DFT results

Within MACE-MPA-0 (machine-learned potential), ZrRh5 (Cmmm) (remark: without LO-TO splitting) is found to have a highest zone-center phonon of 195 cm-1.

C2H8N4O3 (P21/c) was studied in r2SCAN+D3(BJ) (remark: without LO-TO splitting), where its highest zone-center phonon equals 3527 cm-1.

Eu₂CuAu₃Si₄ (C222) was studied in PET-OMat-S (machine-learned potential) (remark: without LO-TO splitting), where its highest zone-center phonon equals 422 cm-1.

Pb₅Sn₂S₇ (Immm) was studied in PET-MAD-S 1.6 (machine-learned potential) (remark: without LO-TO splitting), where its highest zone-center phonon equals 239 cm-1.

Within SevenNet-0 (machine-learned potential), La₄Ni₈CuAgSb₆ (I4̄2m) (remark: without LO-TO splitting) is found to have a highest zone-center phonon of 235 cm-1.

Within vdW-DF2, LiNCO (R3m) (remark: without LO-TO splitting) is found to have a highest zone-center phonon of 2218 cm-1.

Within DFT-r2SCAN, Mg₆TeSe₅ (C2/m) (remark: without LO-TO splitting) is found to have a highest zone-center phonon of 332 cm-1.

AgCuBi (I4/mmm) was studied in DFT-PBEsol (remark: without LO-TO splitting), where its highest zone-center phonon equals 186 cm-1.

Within MACE-MPA-0 (machine-learned potential), Hf2Nb2CN (P3m1) (remark: without LO-TO splitting) is found to have a highest zone-center phonon of 543 cm-1.

Within CHGNet 0.3.0 (machine-learned potential), Ba₃Fe₂CuO₈ (Pmmm) (remark: without LO-TO splitting) is found to have a highest zone-center phonon of 588 cm-1.

Within DFT-PBEsol, CaZrSO₆ (P312) (remark: without LO-TO splitting) is found to have a highest zone-center phonon of 736 cm-1.

Within MACE-MPA-0 (machine-learned potential), Ta₃CoNi₂Si₃ (P3m1) (remark: without LO-TO splitting) is found to have a highest zone-center phonon of 314 cm-1.

Within MACE-MPA-0 (machine-learned potential), U₂N₂S (P3̄m1) (remark: without LO-TO splitting) is found to have a highest zone-center phonon of 387 cm-1.

Within PET-OMat-S (machine-learned potential), Nd₂FeCrO₆ (P4/mmm) (remark: without LO-TO splitting) is found to have a highest zone-center phonon of 688 cm-1.

Mn3PbGe2 (P6/mmm) was studied in DFT (LDA) (remark: without LO-TO splitting), where its highest zone-center phonon equals 323 cm-1.

Within DFT (LDA), PtAuSb₂ (P3̄m1) (remark: without LO-TO splitting) is found to have a highest zone-center phonon of 172 cm-1.

Al₃Mo₂Cu (P4/mmm) was studied in HISS (remark: without LO-TO splitting), where its highest zone-center phonon equals 379 cm-1.

Within SevenNet-l3i5 (machine-learned potential), FeCo₃ (I4/mmm) (remark: without LO-TO splitting) is found to have a highest zone-center phonon of 274 cm-1.

FeCo₄Ni₂ (R3m) was studied in MEAM (force field) (remark: doubtful: the cell isn't fully relaxed; without LO-TO splitting), where its highest zone-center phonon equals 379 cm-1.

Within DFT-PBEsol, MgCrMn₂B₄ (Pmmm) (remark: without LO-TO splitting) is found to have a highest zone-center phonon of 941 cm-1.

Within DFT-r2SCAN, Cs₂UO₄ (Cmmm) (remark: without LO-TO splitting) is found to have a highest zone-center phonon of 693 cm-1.

Within r2SCAN+D3(BJ), C₁₂H₄Br₄O₂ (P2₁/c) (external pressure of 6 GPa) (remark: without LO-TO splitting) is found to have a highest zone-center phonon of 3240 cm-1.

Within DFT-r2SCAN, LaGa₂ (P6/mmm) (+2% uniaxial deformation along [11̄00], cell otherwise fixed) (remark: without LO-TO splitting) is found to have a highest zone-center phonon of 239 cm-1.

Within MACE-MPA-0 (machine-learned potential), Y₄Hf₃Si₃O₁₈ (Cm) (remark: without LO-TO splitting) is found to have a highest zone-center phonon of 997 cm-1.